{"compound": "short-circuited Pt(111)/Hf0.5Zr0.5O2(111)/Pt(111) capacitor with the film in the ferroelectric Pca2_1 phase", "system": "6 cation planes thick, ordered alloy, fcc Pt strained to fit the film, abrupt single-domain model, polarization counted from cubic fluorite, with 1 O added for each outermost cation at its top interface, polarized toward the top interface", "method": "TASK on r2SCAN+rVV10 geometries", "remark": "the same calculation in HSE06 missed its lab check; an electrode reconstructed", "n-type Schottky barrier with polarisation pointing away from the interface [eV]": 3.11, "electron Schottky barrier height with polarization pointing toward the interface [eV]": 3.96, "hole Schottky barrier height with polarization pointing away from the interface [eV]": 2.25, "hole barrier height for polarization directed toward the interface [eV]": 1.39}
{"compound": "a 6-layer stack of MoS2 in AbA BcB CaC AbA CaC AbA stacking", "system": "sites lettered from the bottom, anions in capitals", "method": "rev-vdW-DF2", "remark": "not checked against measurements", "energy of the valence band top measured from the vacuum level above [eV]": -5.555, "CBM vs. vacuum (top surface) [eV]": -4.668}
{"compound": "WF6 adsorbed on a clean amorphous Al2O3 surface", "system": "coverage 0.90 per nm², reacted: split into WF5 (on Al and O) and F (on Al), 1 W-F bond opened", "method": "rev-vdW-DF2//r2SCAN+rVV10", "remark": "not checked against measurements; one small patch, and a learned potential made the glass; other products may be lower", "energy of reactive adsorption from the gas phase, negative for exothermic adsorption [eV]": -2.84}
{"compound": "a shorted capacitor of wurtzite Al0.67Sc0.33N (0001) between Mo(110) electrodes", "system": "8 cation planes thick, ordered alloy with zigzag chains of the rarer cation, at +1% biaxial strain, bcc Mo strained to fit the film, abrupt single-domain model, at the interface that the polarization points toward", "method": "r2SCAN+rVV10", "remark": "not checked against measurements", "d(outermost film cations–first electrode plane) [Å]": 2.57, "interface-plane rumpling on the electrode side [Å]": 0.37, "net Bader charge on the half of the electrode adjacent to the interface [e/nm²]": -3.07, "average Bader charge per N atom in the film's outermost N layer [e]": -2.21, "maximum vertical offset Δz of the film's N from its outermost cations (positive toward the electrode) [Å]": -0.33}
{"compound": "bare β-Ga2O3(010)", "system": "surface Ga atom (bonded to 3 O, and to Cl of the adsorbate; level with the adsorbate-free surface's top heavy atom) beside reacted BCl3 (split into BCl2 (on Ga and O) and Cl (on Ga)), coverage 0.73 per nm²", "method": "r2SCAN ΔSCF on r2SCAN+rVV10 geometries", "remark": "its lab check passed, but had no case like this; the surface is metastable, as it has a lower form; its calibration, in a metal, may not carry over; other products may be lower", "binding energy Eb of the gallium 2p3/2 level with respect to the vacuum level of the surface without adsorbates (calibrated to one measured line) [eV]": 1124.18}
{"compound": "amorphous In-Ga-Zn-O (In:Ga:Zn = 4:1:1)", "system": "In atom (bonded to 6 O; to 5 O without the defect; 3.78 Å from the defect) at an O vacancy (charge +2; the missing O was bonded to 2 In and 1 Zn; nearest metals In at 2.3 Å, Zn at 2.4 Å, In at 2.6 Å, Zn at 2.9 Å and In at 3.1 Å)", "method": "LAK on r2SCAN geometries", "remark": "such values missed their lab check, which had only other elements; a learned potential made the glass", "¹¹⁵In quadrupolar coupling constant C_Q [MHz]": -233}
{"compound": "B_i in the interfacial region of Si4O5N2 on Si(001)", "system": "0.5 Å into the amorphous Si4O5N2 from interface 2, bonded to 1 O + 2 Si at charge +1, bonded to 1 N + 1 O + 1 Si at charge -1", "method": "HSE06", "remark": "one site in one model; a metastable level; includes a wider rearrangement of the stack; this method missed its lab check", "trap energy ET − EV for the 0/-1 transition, referenced to the Si valence band [eV]": 0.96, "trap depth below the Si conduction band, 0/-1 transition [eV]": 0.17, "(0/-1) charge transition level above the a-Si4O5N2 VBM [eV]": 3.18, "energy from the 0/-1 transition level up to the amorphous Si4O5N2 CBM [eV]": 2.82}
{"compound": "interstitial O in amorphous In-Ga-Zn oxide (In:Ga:Zn = 2:1:2)", "system": "at a site where it rests at charge 0 as a peroxide ion, with O bonded to Zn at 1.95 Å, In at 2.14 Å, and O bonded to In at 2.17 Å, In at 2.34 Å, Fermi level at the conduction band minimum, against ½O2", "method": "HISS", "remark": "a learned potential made the glass; not checked against measurements, and a related check on crystals missed; one site in one model", "E_f (q = -2) [eV]": -1.25}
{"compound": "a single Ru adatom at an A step (with a square microfacet) of Mg(0001)", "method": "r2SCAN+rVV10", "remark": "this method missed its lab check on metal adatoms; one such structure, met by chance", "adsorption energy referenced to the free atom, for the incorporated or reconstructed state [eV]": -5.918}
{"compound": "clean GaN(10-10) surface", "system": "reaction GeH4(g) → GeH3* + H* (dissociative adsorption; GeH3 goes to the N atom and H to the Ga atom) at two top atoms that face each other across a trough (bare Ga and bare N), 1.32 nm² simulation cell", "method": "ωB97M-V//r2SCAN+rVV10", "remark": "not checked against measurements", "binding energy before reaction (negative if bound) [eV]": -0.47, "reaction energy with the separated reactants as the zero of energy, to the product [eV]": -1.44, "best-site reaction energy, separated reactants to product (best of the sites found) [eV]": -1.83}
{"compound": "amorphous In-Ga-Zn-O (In:Ga:Zn = 1:1:4)", "system": "O atom (bonded to 1 In and 2 Zn at 1.89 to 2.09 Å), undefected host, quenched structure no. 5", "method": "r2SCAN", "remark": "such values missed their lab check; a learned potential made the glass", "¹⁷O quadrupole coupling constant (C_Q) [MHz]": 2.20, "quadrupole asymmetry parameter η": 0.28}
{"compound": "Al(CH3)F2 adsorbed on Al/Ru-terminated RuAl(110)", "method": "detailed balance with unit sticking on r2SCAN+rVV10//rev-vdW-DF2", "remark": "the same calculation in rev-vdW-DF2 missed its lab check on binding energies; the slab's lower magnetic state isn't used", "log10(k_des/s⁻¹) at 200 °C": -3.1, "log10(k_des/s⁻¹) at 300 °C": 0.5, "log10(k_des/s⁻¹) at 400 °C": 3.0}
{"compound": "rhombohedral LaAlO3", "system": "oxygen divacancy, charge state 0", "method": "r2SCAN", "remark": "such values missed their lab check", "average change in oxygen 1s binding energy from its perfect-crystal value for 2 atoms 4.0 Å from the defect center (initial-state approximation) [eV]": 0.15}
{"compound": "clean Al(111) single-crystal surface", "system": "ordered monolayer of the phosphonic acid C6H7O3P (R-PO(OH)2 → RPO3* + H2, R = phenyl), molecules packed at 4.84 per nm², 2 to a cell", "method": "r2SCAN+rVV10 on rev-vdW-DF2 geometries", "remark": "not checked against measurements", "work function of the bare surface [eV]": 4.17}
{"compound": "MeCp-precovered Ir(211) (1.6 ligands/nm²) with adsorbed CH3", "system": "periodic surface cell of 1.82 square nanometres", "method": "optB88-vdW//rev-vdW-DF2", "remark": "the same calculation in rev-vdW-DF2 missed its lab check on clean surfaces; the clean surface's cell may differ in width", "adsorption energy difference from the bare surface (positive if weaker) [eV]": 0.10}
{"compound": "ZrCp2Cl2 adsorbed on Si-terminated ZrSi2(021) (axes c < a < b)", "method": "r2SCAN+rVV10//rev-vdW-DF2", "remark": "the same calculation in rev-vdW-DF2 missed its lab check", "chemisorption or physisorption energy (negative if bound) [eV]": -1.09, "E_form using solid Zr and CH4, HCl and H2 gases as references [eV]": 6.52}
{"compound": "4H-SiC", "space_group": "P63mc", "system": "Si on C's site next to Ti on Si's site, 4H polytype, charge +3, spin 1/2, on the quasi-cubic site of C and the quasi-cubic site of Si, about Cs symmetry, nucleus: Si with 3 C at 1.78 to 1.88 Å and 1 Ti at 2.25 Å, 2.25 Å from the atom with the most spin", "method": "DD-PBE0 on HSE06 geometries", "remark": "the ground state is unsure; the isotropic part lacks core polarization", "²⁹Si isotropic hf coupling (Axx + Ayy + Azz)/3 [MHz]": 16.1, "axial component b of the ²⁹Si hyperfine tensor (A∥ = a + 2b) [MHz]": 2.87}
{"compound": "zinc-blende ZnS", "space_group": "F-43m, no. 216", "system": "Pt interstitial", "method": "HSE06", "remark": "a lower state may be missing; a charge may not be stable; this method missed its lab check on levels", "zero-phonon transition energy for electron capture by the q = +1 defect [eV]": 2.60, "relaxation energy for electron capture in charge state +1 [eV]": 0.36, "mean energy of the phonons coupled to electron capture by a center of charge +1 [meV]": 35, "Huang–Rhys factor (lower bound) for electron capture in the +1 charge state": 10.2, "classical NMP barrier (e⁻ capture, initial charge state +1) [eV]": 3.49, "luminescence band maximum for radiative capture of an electron by the defect with charge +1 [eV]": 2.24}
{"compound": "h-BN", "space_group": "P63/mmc, no. 194", "system": "B vacancy defect paired with C replacing N, at the measured lattice, charge -1, spin 1/2, about C1 symmetry, nucleus: B with 2 N at 1.40 to 1.45 Å and 1 C at 1.56 Å, 1.56 Å from the atom with the most spin", "method": "PBEsol on HSE06 geometries", "remark": "a lower, rearranged state exists", "isotropic hyperfine parameter a for ¹¹B [MHz]": -12.9, "¹¹B anisotropic hyperfine constant b (A∥ = a + 2b) [MHz]": 3.56, "CQ(¹¹B) [MHz]": 3.68, "atomic spin population (Voronoi partitioning) [electrons]": 0.072}
{"compound": "Mn at the (11-24)[1-100] symmetric tilt boundary in hexagonal close-packed Ru", "system": "segregant areal density 1.55 nm^-2", "method": "RPBE", "remark": "the same calculation in r2SCAN missed its lab check; the functionals disagree on the sign", "E_seg at the most stable site (reference: most stable site in bulk Ru, negative = bound) [eV]": -0.20}
{"compound": "step NH3* + F* -> NH2* + HF* over Ni/Si-terminated NiSi(010), axes b < a < c", "method": "harmonic transition-state theory on RPBE//rev-vdW-DF2", "base-10 logarithm of the per-site forward rate constant in s⁻¹ at 200 °C and unit coverages": -0.2, "base-10 logarithm of the per-site forward rate constant in s⁻¹ at 300 °C and unit coverages": 2.4, "base-10 logarithm of the per-site forward rate constant in s⁻¹ at 400 °C and unit coverages": 4.3, "log₁₀(k_−1/s⁻¹), reverse step, per site with θ = 1 for each reacting adsorbate, T = 300 °C": 13.1}
{"compound": "Pt2Si", "space_group": "I4/mmm", "system": "free-standing 0.7 nm thick (001) film, 5 atomic layers, both faces Si-terminated", "method": "RPBE on rescaled r2SCAN geometries", "g(EF), electronic density of states per atom at the Fermi level [states/(eV atom)]": 0.416}
{"compound": "amorphous In-Ga-Zn-O (In:Ga:Zn = 1:2:1)", "system": "O atom (bonded to 1 In and 2 Ga; 3.04 Å from the defect) at an O vacancy holding one H (charge +1; as H on metal; the missing O was bonded to 2 In and 1 Ga; nearest metals Ga at 1.9 Å, In at 2.3 Å, In at 2.3 Å, Zn at 3.0 Å and In at 3.7 Å)", "method": "HSE06 on r2SCAN geometries", "remark": "such values missed their lab check; a learned potential made the glass", "¹⁷O quadrupole coupling constant (C_Q) [MHz]": 5.98}
{"compound": "amorphous Ga-Zn-O with Ga:Zn = 5:1", "system": "Ga atom (bonded to 5 O; 3.23 Å from the defect) at interstitial H (charge -1; as H on metal; nearest metals Ga at 1.6 Å, Ga at 1.7 Å, Ga at 2.8 Å, Ga at 3.0 Å and Ga at 3.1 Å)", "method": "HSE06 on r2SCAN geometries", "remark": "such values missed their lab check; a learned potential made the glass; usually not the lowest form at this charge", "⁷¹Ga NMR quadrupolar coupling parameter C_Q [MHz]": 15.4}
{"compound": "aqueous cleavage of the Si-Si bond of Si(OSiH3)2(SiH3)-SiH3 (a cluster model of silicon under its native oxide) by F⁻", "system": "3 additional explicit water molecules, 1 M etchant, associative mechanism", "method": "PBE0-D3(BJ)/SMD//B3LYP-D4", "remark": "this method missed its lab check; B3LYP-D4 and ωB97M-V disagree, so the saddle may be misplaced", "activation free energy at 25 °C (largest rise from the reactants or any earlier minimum) [kJ mol⁻¹]": 70.7, "per-bond log10 TST rate (rate in s⁻¹) for 1 M etchant at T = 25 °C": 0.4}
{"compound": "α-cristobalite SiO2(101) with OSiMe3 and OH coverages of 2.4 and 2.4 nm⁻²", "system": "C atom (in a molecule with no bond to the surface; bonded to H, C and N; one of 2 alike) of intact adsorbed 1,3-dimethylimidazol-2-ylidene, 0.61 nm⁻² coverage", "method": "PBEsol ΔSCF on r2SCAN+rVV10 geometries", "remark": "not checked against measurements; one of several forms of this termination", "core-level C 1s binding-energy shift (relative to C bonded to H, C and N in gaseous IMe) [eV]": 0.04}
{"compound": "2H-WSe2", "system": "H interstitial paired with Ta replacing W, 2H polytype, at the measured lattice, charge 0, atom: Ta with 1 H at 1.98 Å, 6 Se at 2.55 to 2.59 Å and 2 W at 3.27 Å, part of the defect", "method": "HSE06 ΔSCF on r2SCAN geometries", "remark": "such values missed their lab check, which had only other elements; the frozen core may make Ta's shifts 10 to 20% too large", "Ta 4f core-level binding energy shift relative to substitutional Ta on the W site in charge state -1 [eV]": 0.69}
{"compound": "NH2 on Al/Co-terminated CoAl(110) with 3.3 preadsorbed I atoms/nm²", "system": "periodic surface cell of 0.91 square nanometres", "method": "rev-vdW-DF2", "net Bader charge of the adsorbate [e]": -0.66, "adsorbate-induced work function change [eV]": -0.27, "highest harmonic vibrational frequency of the adsorbate [1/cm]": 3399}
{"compound": "amorphous In-Ga-Zn-O (In:Ga:Zn = 1:4:1)", "system": "Ga atom (bonded to 4 O at 1.81 to 1.89 Å) (the 2nd highest in coupling of 4 such), undefected host, quenched structure no. 3", "method": "HSE06 on r2SCAN geometries", "remark": "such values missed their lab check; a learned potential made the glass", "⁷¹Ga NMR quadrupolar coupling parameter C_Q [MHz]": 22.2}
{"compound": "amorphous In-Ga-O with In:Ga = 1:2", "system": "O atom (bonded to 1 In and 2 Ga; 3.18 Å from the defect) at an O vacancy (charge 0; the missing O was bonded to 2 In and 1 Ga; nearest metals Ga at 1.4 Å, In at 2.1 Å, In at 2.5 Å, Ga at 2.9 Å and Ga at 3.3 Å)", "method": "HSE06 on r2SCAN geometries", "remark": "such values missed their lab check; a learned potential made the glass; the sign means little, as η is near 1", "¹⁷O quadrupole coupling constant (C_Q) [MHz]": 4.81}
{"compound": "AlN", "system": "P replacing N, total magnetic moment 1 μB for q = +1 and 0 μB for q = 0", "method": "HSE06", "remark": "such barriers missed their lab check, and real ones can be far lower", "Marcus-theory energy barrier to hole capture, initial charge 0 [eV]": 0.01}
{"compound": "GaP", "system": "Au replacing Ga, charge +1, spin 3/2, about Td symmetry, nucleus: Ga with 4 P at 2.35 to 2.37 Å, 3.85 Å from the atom with the most spin, mean of 12 alike", "method": "r2SCAN on HSE06 geometries", "remark": "the ground state is unsure; the isotropic part lacks core polarization; in a test radical the isotropic part was over 25% off the all-electron value", "isotropic hf interaction constant a of ⁶⁹Ga [MHz]": -5.10, "⁶⁹Ga anisotropic hyperfine parameter b (A∥ = a + 2b) [MHz]": 1.65}